MnMo6Te6 (C2/m) was studied in HSE06, where its calculated band gap equals 0.00 eV.